Computed values

silver gallium diselenide [P-4m2]; AFQMC; cohesive energy: 3.260 eV per atom; vs measured: AgGaSe2 (I-42d): cohesive energy 3.651 eV per atom (mass spectrometry)
BeHF [I2_12_12_1]; AFQMC; cohesive energy: 4.007 eV per atom
CaS2 [Cmcm]; AFQMC; cohesive energy: 4.066 eV per atom
SrAg2Se2 [P-3m1]; AFQMC; cohesive energy: 3.489 eV per atom
Zn2AgBO4 [I-42m]; AFQMC; cohesive energy: 4.519 eV per atom
ordered ZnS0.5Te0.5 [C2]; AFQMC; cohesive energy: 2.772 eV per atom
H2MgO2 [Cm]; AFQMC; cohesive energy: 4.272 eV per atom; vs measured: H2MgO2 (P-3m1): cohesive energy 2005.9 kJ/mol (298.15 K, atomisation enthalpy at 298 K)
TlLi2AsO4 [I-42m]; AFQMC; cohesive energy: 4.180 eV per atom
B6As3PSb2 [P1]; AFQMC; cohesive energy: 4.520 eV per atom
magnesium tin nitride [I-42d]; AFQMC; cohesive energy: 4.172 eV per atom
Sr2SbAsH2 [Pm]; AFQMC; cohesive energy: 3.032 eV per atom
KClF [I4/mmm]; AFQMC; cohesive energy: 3.034 eV per atom
Li5PO [P4/mmm]; AFQMC; cohesive energy: 3.216 eV per atom
ordered Mg0.5Hg0.5S [R-3m]; AFQMC; cohesive energy: 2.951 eV per atom
CsClF2 [R-3m]; AFQMC; cohesive energy: 2.703 eV per atom
aurous iodide [P-3m1]; AFQMC; cohesive energy: 2.406 eV per atom; vs measured: AuI (P42/ncm): cohesive energy 2.6 eV per atom (heats of formation)